Computed values

| Formula | Symmetry | Case | Theory | Remark | Highest zone-center phonon frequency [cm-1] |
|---|---|---|---|---|---|
| tetragonal Ta3MoC4 | No. 139 | - | PBEsol | without LO-TO splitting | 644 |
| C18H12Br4 | P-1 | - | PET-MAD-S 1.6+D3(BJ) (machine-learned potential) | without LO-TO splitting | 3211 |
| tetragonal platinous sulfide | - | +0.75% (001) biaxial strain | r²SCAN | without LO-TO splitting | 471 |
| cubic Rb2CaPbBr6 | No. 225 | - | PET-OMAD-S (machine-learned potential) | without LO-TO splitting | 202 |
| orthorhombic EuCa2Sn4 | No. 71 | - | r²SCAN | without LO-TO splitting | 195 |
| tetragonal triiron boride (Fe3B) | No. 121 | - | PET-OMat-S (machine-learned potential) | without LO-TO splitting | 560 |
| cubic LiScPdNi | No. 216 | - | PBEsol | without LO-TO splitting | 398 |
| tetragonal MoNi2Cu | No. 139 | - | MACE-MPA-0 (machine-learned potential) | without LO-TO splitting | 253 |
| tetragonal HfV5Cr2 | No. 139 | - | PBEsol | without LO-TO splitting | 293 |
| monoclinic CH3Cl | No. 14 | - | rVV10 | without LO-TO splitting | 3108 |
| tetragonal SrCu2S4 | No. 88 | - | MACE-MPA-0 (machine-learned potential) | without LO-TO splitting | 352 |
| orthorhombic HfTiVN4 | No. 36 | - | PET-OMat-S (machine-learned potential) | without LO-TO splitting | 722 |
| Sc3Ga2N5 | I-4m2 | - | SevenNet-l3i5 (machine-learned potential) | without LO-TO splitting | 638 |
| monoclinic CoPtPd2Si4 | No. 6 | - | MACE-MPA-0 (machine-learned potential) | without LO-TO splitting | 377 |
| tetragonal Co4Pt5Cd | No. 123 | - | LDA | without LO-TO splitting | 271 |
| rhombohedral FrCs2Ag3Sb2 | No. 166 | - | PBEsol | without LO-TO splitting | 200 |